First-principles data

formula, symmetry, case, theory, remark, result, lab value
Ir₂ZnGa (110) surface, P4/mmm, 8.5 Å film, TM, -, work function Φ 5.03 eV, -
Co3NiSiGe, Pmn21, "neutral Si vacancy, 24-atom cell, from the pure elements", PET-OMat-S (machine-learned potential), -, energy of formation 2.73 eV, -
MgO, -, "substitutional Ti on the Mg site (Ti_Mg), 1 in 27", DFT-HSE06, -, theoretical largest spacing between adjacent energy levels near the Fermi level 4.520 eV; theoretical electronic gap between occupied and empty levels 1.727 eV; total spin moment per cell 2 μB; largest single-site spin moment (m_max) 1.614 μB, "undoped MgO (rock salt, Fm-3m): band gap = 7.7 eV"
SnGe₆, P1̄, "neutral Sn vacancy defect (Vac_Sn), 28-atom cell", DFT-PBEsol, -, mean outward displacement of first-shell atoms from the defect site -0.575 angstrom; maximum change in position of a host atom 1.038 angstrom, -
Mn2Pd6Ag, C2/m, "(100) surface, 8.2 Å film", r2SCAN+rVV10, not the ground state, electronic density of states near the Fermi level (within about 0.2 eV) 0.620 states/eV per atom; spin polarisation in the vicinity of the Fermi level -20.70 %; largest single-site spin moment (m_max) 4.397 μB, -
BaMoO₄, P2₁/m, -, DFT-PBEsol, doubtful, effective mass of electrons 3.27 mₑ, -
Sc₄Sb₃Se, Cmmm, "neutral Sb-on-Sc antisite defect (Sb_Sc) (next to 4 Sb and 2 Se), 32-atom cell", DFT-HSE06, -, electronic density of states near the Fermi level (within about 0.4 eV) 0.262 states/eV per atom, -
Ni₈P, I4/mmm, -, DFT-r2SCAN, -, theoretical E_gap 0.00 eV, -